Calculated properties

ScTi₂N₃ [P4/nmm, No. 129] was studied in r2SCAN, where its total magnetic moment per atom equals 0.00 μ_B/atom.
Within r²SCAN+rVV10, RbBeP [P4/nmm, No. 129] is found to have a total magnetic moment per atom of 0.00 μ_B/atom.
Within r2SCAN, Ca₂LaMoO₅N [Cmc2₁, No. 36] is found to have a total magnetic moment per atom of 0.00 μ_B/atom.
Within r2SCAN, Ti₇NbN₈ [Fm3̄m, No. 225] is found to have a total magnetic moment per atom of 0.00 μ_B/atom.
Within HSE06, MgBeGe₂As₄ [I4̄, No. 82] is found to have a total magnetic moment per atom of 0.00 μ_B/atom.
Within r2SCAN, In₆RuSi₂O₈ [Fm3̄m, No. 225] is found to have a total magnetic moment per atom of 0.00 μ_B/atom.
TeO3 [Fd-3m] was studied in r²SCAN+rVV10, where its total magnetic moment per atom equals 0.00 μ_B/atom.
Cs2PbC14Bi6 [P-3] was studied in r²SCAN+rVV10, where its total magnetic moment per atom equals 0.00 μ_B/atom.